Relaxed structures from a DFT study of interstitial Ni in Ge4SeS3 (P-1)

They can include metastable forms and reference structures, such as a clean host or a free molecule. Learned potentials proposed many of the starting structures, and made any amorphous part.

A periodic cell (Ge32NiS24Se8), relaxed in r2SCAN+rVV10 with forces of up to 0.14 eV/Å left:
65
Lattice="2.3529 -11.3034 -0.0003 -11.5463 -0.0593 -0.0006 -3.515 2.8268 -10.6645" pbc="T T T"
Ge -6.815 -7.439 -9.429
Ge -1.074 -7.394 -9.417
Ge -7.993 -1.831 -9.379
Ge -2.242 -1.804 -9.421
Ge -11.471 1.008 -9.393
Ge -10.356 -4.648 -9.329
Ge -5.686 1.057 -9.346
Ge -4.482 -4.664 -9.229
S -9.191 -7.867 -9.112
S -6.936 -5.038 -9.127
S -10.386 -2.22 -9.075
S -4.625 -2.184 -9.144
S -13.854 0.565 -9.099
S -8.074 0.596 -9.075
S -3.427 -7.804 -9.037
S -12.775 -5.077 -8.954
Se -0.519 -7.833 -6.953
S -9.784 -5.046 -7.028
S -10.967 0.619 -7.036
S -5.168 0.649 -7.029
Se -6.296 -7.842 -6.929
S -4.441 -4.697 -6.875
Se -7.445 -2.212 -6.905
Se -1.722 -2.182 -6.922
Ge -9.569 -7.432 -6.756
Ge -4.924 -1.838 -6.758
Ge -7.3 -4.742 -6.729
Ge -10.795 -1.778 -6.718
Ge -2.79 0.95 -6.74
Ge -8.593 0.953 -6.717
Ge -3.75 -7.693 -6.617
Ge -1.346 -4.697 -6.546
Ni -3.218 -5.702 -5.453
Ge -7.651 -6.804 -4.057
Ge -9.897 -9.558 -4.013
Ge -4.17 -9.508 -3.975
Ge -11.111 -3.849 -3.986
Ge -8.872 -1.115 -3.975
Ge -3.093 -1.085 -4.019
Ge -1.855 -6.765 -3.888
Ge -5.384 -3.814 -3.949
Se -10.965 -6.394 -3.789
Se -12.127 -0.778 -3.761
S -7.52 -9.198 -3.708
S -1.792 -9.098 -3.682
Se -5.134 -6.349 -3.748
S -8.735 -3.517 -3.666
S -2.986 -3.505 -3.706
Se -6.355 -0.722 -3.737
S -8.091 -6.353 -1.651
S -4.621 -9.174 -1.609
S 1.177 -9.144 -1.635
S -2.301 -6.322 -1.606
S -5.811 -3.501 -1.581
S -0.05 -3.472 -1.612
S -9.252 -0.687 -1.591
S -3.464 -0.647 -1.617
Ge -7.026 -9.566 -1.323
Ge -1.201 -9.547 -1.274
Ge -10.444 -6.789 -1.27
Ge -8.2 -3.933 -1.308
Ge -2.428 -3.881 -1.325
Ge -11.631 -1.111 -1.253
Ge -4.679 -6.769 -1.221
Ge -5.843 -1.076 -1.238

A periodic cell (Ge32NiS24Se8, charge -1, atomic moments summing to 0.6 μB), relaxed in r2SCAN+rVV10 with forces of up to 0.19 eV/Å left:
65
Lattice="2.3529 -11.3034 -0.0003 -11.5463 -0.0593 -0.0006 -3.515 2.8268 -10.6645" pbc="T T T"
Ge -1.05 -7.429 -9.461
Ge -2.249 -1.808 -9.451
Ge -6.852 -7.452 -9.428
Ge -10.268 -4.664 -9.373
Ge -4.522 -4.659 -9.391
Ge -8.027 -1.794 -9.445
Ge -11.451 1.011 -9.404
Ge -5.687 1.011 -9.403
S -9.215 -7.874 -9.079
S -3.441 -7.851 -9.136
S -12.665 -5.078 -9.098
S -6.912 -5.035 -9.071
S -10.4 -2.233 -9.103
S -4.622 -2.243 -9.098
S -13.841 0.566 -9.125
S -8.066 0.624 -9.074
S -9.767 -5.055 -6.988
S -3.956 -5.079 -7
S -10.946 0.597 -7.042
S -5.134 0.606 -7.03
Se -6.349 -7.812 -6.9
Se -0.623 -7.837 -6.917
Se -7.538 -2.158 -6.94
Se -1.764 -2.167 -6.945
Ge -3.869 -7.437 -6.819
Ge -2.733 0.923 -6.763
Ge -9.6 -7.462 -6.652
Ge -7.397 -4.689 -6.686
Ge -1.568 -4.698 -6.719
Ge -10.801 -1.807 -6.724
Ge -5.023 -1.803 -6.712
Ge -8.564 0.94 -6.681
Ni -2.506 -8.4 -5.198
Ge -4.418 -9.375 -4.15
Ge -2.06 -6.382 -4.093
Ge -10.088 -9.451 -3.991
Ge -7.775 -6.763 -3.961
Ge -11.118 -3.857 -3.986
Ge -5.365 -3.778 -3.96
Ge -8.879 -1.093 -3.986
Ge -3.223 -0.968 -3.938
S -1.279 -9.489 -3.825
Se -11.027 -6.365 -3.774
Se -12.224 -0.692 -3.824
Se -6.397 -0.63 -3.791
S -7.544 -9.142 -3.698
Se -5.272 -6.306 -3.746
S -8.735 -3.502 -3.681
S -2.996 -3.49 -3.674
S -4.56 -9.128 -1.73
S -2.358 -6.339 -1.674
S 1.17 -9.113 -1.576
S -8.157 -6.325 -1.592
S -5.857 -3.469 -1.598
S -0.087 -3.437 -1.63
S -9.31 -0.667 -1.636
Ge -1.276 -9.499 -1.468
S -3.525 -0.688 -1.548
Ge -6.991 -9.528 -1.398
Ge -2.487 -3.9 -1.362
Ge -4.709 -6.748 -1.284
Ge 1.016 -6.705 -1.28
Ge -8.249 -3.897 -1.33
Ge -5.919 -1.038 -1.291
Ge -0.165 -1.003 -1.348

A periodic cell (Ge32NiS24Se8, charge -1, atomic moments summing to 0.5 μB), relaxed in r2SCAN+rVV10 with forces of up to 0.13 eV/Å left:
65
Lattice="2.3529 -11.3034 -0.0003 -11.5463 -0.0593 -0.0006 -3.515 2.8268 -10.6645" pbc="T T T"
Ni -8.502 -3.426 -9.807
Ge -6.932 -7.351 -9.444
Ge -1.203 -7.358 -9.436
Ge -13.663 -1.864 -9.405
Ge -7.282 -1.562 -9.365
Ge -11.417 0.965 -9.37
Ge -5.732 1.011 -9.366
Ge -10.348 -4.836 -9.293
Ge -4.478 -4.671 -9.279
S -10.391 -2.408 -9.204
S -9.245 -7.92 -9.071
S -3.521 -7.851 -9.052
S -12.954 -5.041 -9.079
S -13.817 0.566 -9.1
S -8.136 0.721 -9.116
S -7.066 -4.876 -9.002
S -4.484 -2.277 -9.034
Se -6.428 -7.778 -6.951
Se -0.614 -7.797 -6.961
S -10.909 0.5 -7.036
S -5.124 0.595 -7.022
S -9.825 -5.096 -6.903
S -4.116 -5.017 -6.913
Se -1.652 -2.147 -6.916
Ge -10.633 -1.936 -6.865
Se -7.418 -2.094 -6.831
Ge -9.654 -7.491 -6.677
Ge -3.923 -7.437 -6.678
Ge -1.705 -4.675 -6.704
Ge -8.575 0.984 -6.747
Ge -2.761 0.99 -6.744
Ge -7.433 -4.657 -6.601
Ge -4.898 -1.784 -6.642
Ge -9.922 -9.554 -3.991
Ge -4.14 -9.501 -3.999
Ge -7.736 -6.768 -3.972
Ge -1.906 -6.749 -4.022
Ge -11.091 -3.883 -3.988
Ge -5.374 -3.818 -3.963
Ge -8.868 -1.114 -3.962
Ge -3.089 -1.064 -3.956
Se -5.228 -6.343 -3.759
S -7.555 -9.176 -3.695
S -1.765 -9.149 -3.694
Se -10.951 -6.417 -3.742
S -2.98 -3.469 -3.713
Se -12.12 -0.764 -3.741
Se -6.35 -0.708 -3.736
S -8.732 -3.511 -3.631
S -2.296 -6.311 -1.655
S -4.62 -9.17 -1.616
S 1.143 -9.151 -1.606
S -8.1 -6.359 -1.595
S -5.792 -3.493 -1.589
S -0.038 -3.507 -1.6
S -9.254 -0.689 -1.585
S -3.491 -0.649 -1.58
Ge -2.43 -3.894 -1.373
Ge -7.023 -9.56 -1.32
Ge -1.258 -9.525 -1.32
Ge -4.66 -6.752 -1.304
Ge -8.164 -3.942 -1.251
Ge -10.472 -6.788 -1.248
Ge -11.632 -1.137 -1.24
Ge -5.871 -1.073 -1.231

A periodic cell (Ge32NiS24Se8, charge -2), relaxed in r2SCAN+rVV10 with forces of up to 0.17 eV/Å left:
65
Lattice="2.3529 -11.3034 -0.0003 -11.5463 -0.0593 -0.0006 -3.515 2.8268 -10.6645" pbc="T T T"
Ge -6.764 -7.438 -9.424
Ge -1.036 -7.448 -9.411
Ge -13.717 -1.902 -9.407
Ge -7.925 -1.841 -9.354
Ge -11.371 0.966 -9.365
Ge -10.301 -4.71 -9.304
Ge -5.582 1.026 -9.334
Ge -4.478 -4.657 -9.205
S -4.571 -2.171 -9.152
S -9.132 -7.905 -9.124
S -6.934 -5.025 -9.123
S -10.333 -2.256 -9.074
S -13.767 0.538 -9.122
S -7.998 0.596 -9.074
S -3.385 -7.846 -9.026
S -12.73 -5.119 -8.996
Se -0.46 -7.886 -6.952
S -9.753 -5.11 -6.993
S -10.907 0.562 -7.014
S -5.068 0.609 -7.03
Se -6.295 -7.853 -6.932
S -4.474 -4.641 -6.853
Se -1.703 -2.266 -6.915
Se -7.443 -2.213 -6.88
Ge -2.699 0.868 -6.755
Ge -9.504 -7.5 -6.735
Ge -7.241 -4.774 -6.717
Ge -10.763 -1.854 -6.73
Ge -4.866 -1.94 -6.747
Ge -8.502 0.938 -6.715
Ge -3.718 -7.875 -6.601
Ge -1.355 -4.868 -6.563
Ni -3.257 -5.842 -5.565
Ge -9.932 -9.493 -4.019
Ge -4.227 -9.407 -3.994
Ge -7.768 -6.714 -4.033
Ge -11.145 -3.852 -4.019
Ge -5.403 -3.74 -3.95
Ge -8.908 -1.078 -3.967
Ge -3.13 -1.003 -3.968
Ge -1.925 -6.67 -3.881
Se -10.96 -6.406 -3.812
Se -5.166 -6.296 -3.814
Se -12.14 -0.738 -3.772
Se -6.387 -0.649 -3.77
S -7.557 -9.133 -3.721
S -1.829 -9.04 -3.703
S -8.751 -3.491 -3.675
S -3.013 -3.41 -3.661
S -4.687 -9.111 -1.597
S 1.123 -9.125 -1.628
S -8.146 -6.328 -1.601
S -5.857 -3.464 -1.587
S -0.081 -3.484 -1.626
S -9.286 -0.668 -1.595
S -3.534 -0.588 -1.592
S -2.392 -6.293 -1.54
Ge -7.078 -9.526 -1.334
Ge -1.277 -9.472 -1.317
Ge -4.777 -6.692 -1.268
Ge 1.036 -6.705 -1.274
Ge -8.254 -3.901 -1.314
Ge -2.468 -3.848 -1.297
Ge -11.666 -1.115 -1.266
Ge -5.913 -1.022 -1.264

A periodic cell (Ge32NiS24Se8, charge -2), relaxed in r2SCAN+rVV10 with forces of up to 0.11 eV/Å left:
65
Lattice="2.3529 -11.3034 -0.0003 -11.5463 -0.0593 -0.0006 -3.515 2.8268 -10.6645" pbc="T T T"
Ge -13.705 -1.908 -9.505
Ge -6.837 -7.399 -9.402
Ge -7.995 -1.715 -9.423
Ge -11.499 1.016 -9.411
Ge -12.494 -7.587 -9.314
Ge -10.254 -4.567 -9.33
Ge -4.496 -4.61 -9.297
S -10.389 -2.109 -9.178
Ge -5.715 1.036 -9.212
S -9.199 -7.822 -9.113
S -3.368 -7.818 -9.082
S -12.633 -5.142 -9.114
S -4.53 -2.19 -9.061
S -13.894 0.459 -9.137
S -8.157 0.705 -9.081
S -6.913 -4.977 -9.039
S -11.082 0.671 -7.062
S -3.931 -5.01 -6.982
S -9.873 -4.784 -6.998
Se -1.564 -2.296 -7.008
Se -7.522 -2.052 -6.977
Se -6.288 -7.793 -6.916
S -5.45 0.801 -6.874
Se -0.458 -7.831 -6.822
Ge -10.63 -1.833 -6.777
Ge -9.534 -7.45 -6.714
Ge -3.767 -7.448 -6.727
Ge -1.508 -4.817 -6.742
Ge -7.501 -4.534 -6.7
Ge -4.771 -1.62 -6.708
Ge -2.922 0.222 -6.702
Ge -8.561 0.982 -6.706
Ni -10.471 -9.634 -6.218
Ge -9.947 -9.615 -4.025
Ge -4.201 -9.463 -3.974
Ge -7.704 -6.79 -3.979
Ge -1.905 -6.73 -3.981
Ge -11.086 -3.879 -4.004
Ge -5.339 -3.811 -4.012
Ge -8.893 -1.095 -3.974
Ge -3.073 -1.061 -3.907
S -7.544 -9.198 -3.66
Se -10.939 -6.413 -3.744
Se -5.189 -6.347 -3.742
S -8.708 -3.502 -3.697
S -2.956 -3.457 -3.668
Se -12.118 -0.802 -3.665
Se -6.377 -0.689 -3.731
S -1.826 -9.116 -3.632
S -4.665 -9.128 -1.587
S 1.117 -9.134 -1.631
S -8.086 -6.339 -1.593
S -2.312 -6.288 -1.594
S -5.808 -3.483 -1.62
S 0.012 -3.543 -1.617
S -9.259 -0.688 -1.567
S -3.497 -0.625 -1.562
Ge -7.049 -9.557 -1.295
Ge -1.261 -9.5 -1.284
Ge -8.191 -3.908 -1.323
Ge -2.396 -3.874 -1.306
Ge -10.458 -6.794 -1.243
Ge -4.69 -6.704 -1.239
Ge -11.603 -1.189 -1.162
Ge -5.886 -1.069 -1.241

A periodic cell (Ge32NiS24Se8), relaxed in r2SCAN+rVV10 with forces of up to 0.14 eV/Å left:
65
Lattice="2.3529 -11.3034 -0.0003 -11.5463 -0.0593 -0.0006 -3.515 2.8268 -10.6645" pbc="T T T"
Ge -1.093 -7.388 -9.484
Ge -8.032 -1.796 -9.455
Ge -2.268 -1.788 -9.461
Ge -6.862 -7.436 -9.421
Ge -10.289 -4.642 -9.385
Ge -4.556 -4.617 -9.416
Ge -11.449 1.019 -9.392
Ge -5.682 1.029 -9.376
S -9.219 -7.867 -9.052
S -3.471 -7.838 -9.093
S -12.693 -5.046 -9.088
S -6.932 -5.023 -9.064
S -10.41 -2.219 -9.107
S -4.642 -2.213 -9.079
S -13.841 0.582 -9.126
S -8.062 0.624 -9.087
Se -0.627 -7.812 -6.96
S -3.974 -5.063 -7.011
S -9.796 -5.017 -7.003
Se -1.77 -2.133 -6.958
S -10.932 0.605 -7.032
S -5.124 0.658 -6.991
Se -6.345 -7.82 -6.907
Se -7.544 -2.136 -6.944
Ge -3.912 -7.395 -6.805
Ge -2.719 0.957 -6.769
Ge -7.421 -4.654 -6.687
Ge -1.591 -4.651 -6.719
Ge -10.801 -1.799 -6.727
Ge -5.033 -1.766 -6.679
Ge -8.557 0.936 -6.712
Ge -9.661 -7.411 -6.646
Ni -2.552 -8.473 -5.253
Ge -4.425 -9.477 -4.161
Ge -2.021 -6.48 -4.088
Ge -10.032 -9.468 -3.972
Ge -7.744 -6.782 -3.952
Ge -11.104 -3.861 -3.991
Ge -5.335 -3.82 -3.975
Ge -8.884 -1.122 -3.992
Ge -3.204 -1.013 -3.942
S -1.335 -9.459 -3.813
Se -11.017 -6.373 -3.783
Se -5.247 -6.337 -3.751
Se -12.226 -0.696 -3.806
Se -6.399 -0.684 -3.787
S -7.545 -9.162 -3.672
S -8.729 -3.52 -3.683
S -2.966 -3.502 -3.677
S -4.544 -9.149 -1.755
S -2.336 -6.363 -1.669
S 1.157 -9.107 -1.575
S -8.139 -6.333 -1.599
S -5.83 -3.479 -1.618
S -0.066 -3.448 -1.632
S -9.299 -0.686 -1.637
S -3.514 -0.676 -1.559
Ge -1.295 -9.494 -1.457
Ge -6.965 -9.565 -1.374
Ge -2.453 -3.918 -1.362
Ge -4.69 -6.772 -1.286
Ge 1.032 -6.702 -1.282
Ge -8.218 -3.904 -1.33
Ge -11.694 -1.075 -1.33
Ge -5.898 -1.055 -1.28

A periodic cell (Ge32NiS24Se8, charge -2), relaxed in r2SCAN+rVV10 with forces of up to 0.18 eV/Å left:
65
Lattice="2.3529 -11.3034 -0.0003 -11.5463 -0.0593 -0.0006 -3.515 2.8268 -10.6645" pbc="T T T"
Ge -12.564 -7.504 -9.448
Ge -6.836 -7.45 -9.441
Ge -10.248 -4.691 -9.367
Ge -4.505 -4.683 -9.388
Ge -8.023 -1.777 -9.437
Ge -2.241 -1.815 -9.442
Ge -11.436 0.998 -9.413
Ge -5.681 1.01 -9.421
S -3.398 -7.858 -9.189
S -9.196 -7.886 -9.123
S -12.635 -5.089 -9.105
S -6.902 -5.021 -9.092
S -4.612 -2.262 -9.11
S -10.397 -2.249 -9.108
S -13.836 0.569 -9.136
S -8.065 0.648 -9.079
S -9.739 -5.095 -6.985
S -3.949 -5.115 -6.997
S -10.944 0.581 -7.048
S -5.131 0.585 -7.048
Se -0.621 -7.852 -6.895
Se -6.41 -7.801 -6.895
Se -7.533 -2.16 -6.939
Se -1.759 -2.199 -6.935
Ge -3.864 -7.497 -6.824
Ge -2.734 0.91 -6.772
Ge -9.523 -7.513 -6.675
Ge -7.377 -4.706 -6.694
Ge -1.565 -4.738 -6.697
Ge -10.789 -1.825 -6.737
Ge -5.008 -1.82 -6.729
Ge -8.556 0.961 -6.67
Ni -2.526 -8.335 -5.138
Ge -4.398 -9.305 -4.137
Ge -2.067 -6.315 -4.122
Ge -10.116 -9.442 -3.995
Ge -7.792 -6.734 -3.98
Ge -11.148 -3.853 -3.988
Ge -8.898 -1.068 -3.982
Ge -5.395 -3.745 -3.949
Ge -3.249 -0.929 -3.939
S -1.261 -9.52 -3.823
Se -11.011 -6.355 -3.775
Se -12.233 -0.692 -3.808
Se -6.418 -0.601 -3.783
S -7.559 -9.104 -3.697
Se -5.283 -6.281 -3.741
S -8.756 -3.478 -3.677
S -3.041 -3.461 -3.65
S -4.584 -9.114 -1.695
S -2.366 -6.332 -1.684
S 1.172 -9.136 -1.57
S -8.169 -6.305 -1.59
S -5.875 -3.475 -1.576
S -0.097 -3.471 -1.621
S -9.309 -0.651 -1.629
Ge -1.276 -9.507 -1.47
S -3.523 -0.699 -1.536
Ge -7.016 -9.503 -1.394
Ge -2.508 -3.904 -1.354
Ge -4.706 -6.733 -1.281
Ge 1.011 -6.72 -1.29
Ge -8.269 -3.888 -1.331
Ge -5.917 -1.04 -1.293
Ge -0.159 -1.032 -1.345

A periodic cell (Ge32NiS24Se8, charge +1, atomic moments summing to 0.9 μB), relaxed in r2SCAN+rVV10 with forces of up to 0.16 eV/Å left:
65
Lattice="2.3529 -11.3034 -0.0003 -11.5463 -0.0593 -0.0006 -3.515 2.8268 -10.6645" pbc="T T T"
Ge -1.121 -7.372 -9.522
Ge -8.038 -1.788 -9.457
Ge -6.912 -7.402 -9.443
Ge -10.308 -4.639 -9.385
Ge -4.59 -4.592 -9.423
Ge -2.246 -1.807 -9.443
Ge -11.425 1.02 -9.372
Ge -5.687 1.024 -9.405
S -3.489 -7.83 -9.163
S -12.718 -5.045 -9.09
S -6.966 -4.994 -9.073
S -10.418 -2.218 -9.112
S -4.641 -2.193 -9.095
S -13.811 0.558 -9.125
S -8.063 0.639 -9.089
S -9.253 -7.865 -9.024
Se -0.621 -7.836 -6.985
S -9.819 -5.006 -7.003
S -4.015 -5.024 -7.03
S -10.906 0.596 -7.016
S -5.116 0.663 -7.024
Se -6.356 -7.8 -6.942
Ge -3.951 -7.349 -6.904
Se -1.76 -2.154 -6.934
Se -7.554 -2.117 -6.948
Ge -2.709 0.937 -6.782
Ge -1.625 -4.665 -6.731
Ge -7.442 -4.634 -6.687
Ge -10.776 -1.817 -6.733
Ge -5.039 -1.763 -6.707
Ge -8.535 0.953 -6.723
Ge -9.655 -7.388 -6.626
Ni -2.486 -8.345 -5.437
Ge -2.001 -6.436 -4.098
Ge -4.049 -9.579 -3.982
Ge -9.956 -9.521 -3.966
Ge -7.761 -6.743 -3.953
Ge -11.099 -3.853 -3.999
Ge -5.34 -3.839 -3.964
Ge -8.912 -1.111 -3.994
Ge -3.145 -1.077 -3.958
Se -11.025 -6.382 -3.802
Se -5.261 -6.358 -3.757
Se -6.403 -0.754 -3.789
Se -12.18 -0.736 -3.769
S -1.623 -9.439 -3.742
S -7.564 -9.147 -3.686
S -8.73 -3.505 -3.686
S -2.957 -3.526 -3.658
S -4.606 -9.158 -1.684
S -2.346 -6.365 -1.681
S 1.15 -9.105 -1.587
S -8.16 -6.315 -1.602
S -5.827 -3.498 -1.602
S -0.036 -3.479 -1.626
S -9.289 -0.68 -1.628
S -3.506 -0.679 -1.575
Ge -7.013 -9.57 -1.366
Ge -1.24 -9.525 -1.328
Ge -4.711 -6.746 -1.29
Ge 1.016 -6.681 -1.289
Ge -8.227 -3.886 -1.321
Ge -2.421 -3.928 -1.323
Ge -11.666 -1.118 -1.288
Ge -5.883 -1.082 -1.256

A periodic cell (Ge32NiS24Se8, charge +3, atomic moments summing to 0.9 μB), relaxed in r2SCAN+rVV10:
65
Lattice="2.3529 -11.3034 -0.0003 -11.5463 -0.0593 -0.0006 -3.515 2.8268 -10.6645" pbc="T T T"
Ge -6.887 -7.457 -9.422
Ge -1.027 -7.497 -9.4
Ge -10.213 -4.712 -9.353
Ge -4.491 -4.674 -9.376
Ge -13.755 -1.853 -9.446
Ge -8.07 -1.659 -9.3
Ge -11.458 1.004 -9.314
Ge -5.856 1.045 -9.249
S -9.262 -7.884 -9.084
S -3.455 -7.923 -9.112
S -12.608 -5.122 -9.1
S -6.889 -5.007 -9.073
S -4.55 -2.269 -9.088
S -10.319 -2.231 -9.101
S -13.856 0.554 -9.055
S -8.225 0.729 -8.992
S -5.167 0.549 -7.067
S -9.729 -5.07 -7
S -3.937 -5.078 -7.043
Se -1.671 -2.207 -6.983
Se -7.46 -2.145 -6.982
Se -0.588 -7.839 -6.905
Se -6.408 -7.717 -6.887
S -11.061 0.596 -6.907
Ge -4.94 -1.842 -6.757
Ge -9.608 -7.481 -6.707
Ge -3.879 -7.467 -6.685
Ge -7.354 -4.714 -6.72
Ge -1.549 -4.732 -6.743
Ge -10.749 -1.799 -6.672
Ge -2.782 0.947 -6.715
Ge -8.92 1.208 -5.989
Ge -10.025 -9.564 -3.981
Ge -1.816 -6.866 -4.019
Ge -7.684 -6.691 -4.007
Ge -11.029 -3.955 -4.015
Ge -5.275 -3.879 -4.036
Ge -3.111 -1.141 -3.999
Ge -4.105 -9.468 -3.913
Ge -8.946 -1.138 -3.888
S -2.882 -3.56 -3.799
Se -6.441 -0.693 -3.785
S -7.585 -9.154 -3.748
Se -10.889 -6.465 -3.713
Se -5.159 -6.367 -3.736
Se -12.185 -0.787 -3.721
S -1.719 -9.246 -3.565
S -8.698 -3.512 -3.575
S 1.209 -9.206 -1.582
S -4.639 -9.142 -1.556
S -8.013 -6.387 -1.602
S -2.276 -6.339 -1.602
Ge -2.302 -4.033 -1.591
S -0.055 -3.517 -1.613
S -5.703 -3.424 -1.625
S -3.576 -0.849 -1.582
S -9.337 -0.69 -1.543
Ge -7.027 -9.564 -1.303
Ge -6.001 -1.017 -1.332
Ge -1.15 -9.625 -1.175
Ge -10.389 -6.831 -1.197
Ge -4.685 -6.719 -1.247
Ge -8.113 -4.005 -1.192
Ge -0.176 -1.07 -1.234
Ni -3.766 -2.859 -0.26

A periodic cell (Ge32NiS24Se8, charge +2, atomic moments summing to 1.7 μB), relaxed in r2SCAN+rVV10 with forces of up to 0.14 eV/Å left:
65
Lattice="2.3529 -11.3034 -0.0003 -11.5463 -0.0593 -0.0006 -3.515 2.8268 -10.6645" pbc="T T T"
Ni -10.095 -0.067 -10.351
Ge -6.851 -7.465 -9.41
Ge -1.122 -7.374 -9.444
Ge -10.353 -4.594 -9.442
Ge -13.75 -1.812 -9.419
Ge -5.748 1.092 -9.428
Ge -4.481 -4.638 -9.332
Ge -7.889 -1.882 -9.309
S -9.263 -7.836 -9.053
S -3.503 -7.823 -9.073
S -6.885 -5.052 -9.081
S -12.719 -5.005 -9.075
S -4.57 -2.203 -9.085
S -10.313 -2.087 -9.062
Ge -11.613 1.138 -9.082
S -8.189 0.53 -9.04
S -13.884 0.633 -9.035
S -9.792 -4.964 -7.066
S -5.217 0.629 -7.05
S -3.975 -5.027 -6.951
Se -6.368 -7.816 -6.918
Se -0.633 -7.731 -6.929
Se -1.725 -2.103 -6.929
Se -7.457 -2.198 -6.849
S -11.039 0.69 -6.845
Ge -3.842 -7.455 -6.675
Ge -9.694 -7.349 -6.655
Ge -7.4 -4.727 -6.721
Ge -1.573 -4.636 -6.683
Ge -4.955 -1.759 -6.725
Ge -10.804 -1.733 -6.641
Ge -8.643 0.995 -6.625
Ge -2.877 1.058 -6.641
Ge -5.114 -3.995 -4.236
Ge -7.665 -6.75 -3.965
Ge -3.111 -1.1 -3.96
Ge -9.967 -9.493 -3.919
Ge -4.159 -9.504 -3.937
Ge -1.915 -6.734 -3.948
Ge -11.09 -3.865 -3.931
Ge -8.918 -1.072 -3.886
Se -5.131 -6.47 -3.758
Se -10.94 -6.382 -3.734
S -2.831 -3.509 -3.713
Se -6.393 -0.75 -3.697
Se -12.178 -0.717 -3.692
S -7.578 -9.139 -3.63
S -1.786 -9.144 -3.648
S -8.705 -3.477 -3.608
S -5.66 -3.626 -1.719
S -4.633 -9.195 -1.578
S 1.111 -9.101 -1.556
S -8.067 -6.305 -1.555
S -2.277 -6.321 -1.574
S -0.01 -3.462 -1.581
S -3.526 -0.669 -1.553
S -9.306 -0.649 -1.54
Ge -8.063 -3.954 -1.389
Ge -7.032 -9.539 -1.285
Ge -1.284 -9.513 -1.287
Ge -2.41 -3.905 -1.324
Ge -5.82 -1.173 -1.329
Ge -4.649 -6.755 -1.236
Ge -10.483 -6.736 -1.233
Ge -0.117 -1.05 -1.215

A periodic cell (Ge32NiS24Se8, charge +2, atomic moments summing to 1.7 μB), relaxed in r2SCAN+rVV10 with forces of up to 0.11 eV/Å left:
65
Lattice="2.3529 -11.3034 -0.0003 -11.5463 -0.0593 -0.0006 -3.515 2.8268 -10.6645" pbc="T T T"
Ge -5.824 1.149 -9.559
Ge -8.011 -1.788 -9.456
Ge -6.861 -7.424 -9.422
Ge -1.08 -7.429 -9.442
Ge -10.255 -4.689 -9.357
Ge -13.736 -1.87 -9.403
Ge -11.46 1.009 -9.356
Ge -4.506 -4.63 -9.339
S -9.233 -7.882 -9.084
S -3.483 -7.77 -9.127
S -12.649 -5.093 -9.058
S -6.898 -5.008 -9.076
S -10.359 -2.256 -9.088
S -8.158 0.644 -9.124
S -4.582 -2.173 -9.049
S -13.845 0.545 -9.04
S -5.28 0.746 -7.088
S -9.727 -5.068 -6.999
S -3.991 -4.993 -7
S -10.961 0.591 -7.021
Se -6.368 -7.799 -6.934
Se -0.561 -7.8 -6.909
Se -1.7 -2.167 -6.926
Se -7.494 -2.145 -6.924
Ge -5.082 -1.656 -6.799
Ge -2.857 1.053 -6.776
Ge -9.564 -7.471 -6.707
Ge -3.864 -7.411 -6.73
Ge -7.349 -4.7 -6.702
Ge -1.604 -4.678 -6.702
Ge -10.756 -1.819 -6.734
Ge -8.581 0.987 -6.723
Ni -4.357 0.007 -5.07
Ge -1.877 -6.812 -4.085
Ge -9.947 -9.558 -3.971
Ge -7.72 -6.767 -3.98
Ge -11.047 -3.96 -4.025
Ge -5.339 -3.84 -3.97
Ge -8.853 -1.193 -4.049
Ge -4.309 -9.449 -3.887
Se -10.931 -6.49 -3.776
Se -5.201 -6.357 -3.77
S -1.868 -9.293 -3.709
S -7.585 -9.185 -3.683
S -8.674 -3.572 -3.702
S -2.921 -3.534 -3.675
Ge -2.928 -1.227 -3.73
Se -12.089 -0.81 -3.734
Se -6.329 -0.668 -3.69
S -2.299 -6.382 -1.677
S 1.125 -9.179 -1.611
S -4.696 -9.125 -1.552
S -8.086 -6.368 -1.605
S 0.039 -3.571 -1.63
S -5.786 -3.534 -1.6
S -9.22 -0.725 -1.648
S -3.436 -0.717 -1.477
Ge -7.079 -9.599 -1.316
Ge -1.24 -9.575 -1.287
Ge -10.463 -6.8 -1.265
Ge -4.694 -6.701 -1.273
Ge -2.332 -3.997 -1.308
Ge -8.198 -3.949 -1.321
Ge -11.552 -1.221 -1.241
Ge -5.838 -1.155 -1.152
